Within AM05, Ga2MoWO8F2 [P-4m2] (remark: doubtful: it includes the strain energy of another functional's geometry) is found to have a GaMoO4F–GaWO4F mixing energy (P4/nmm endmembers as reference) of 0.089 meV atom⁻¹.